Computed values

* C-doped Σ9 (114)[1-10] symmetric tilt grain boundary in fcc Cu, segregant areal density 0.92 nm^-2: DFT (r2SCAN) (remark: this method missed its lab check; a lower structure may exist) minimum segregation energy over all sites, relative to the most stable bulk Cu site (negative if bound) -0.54 eV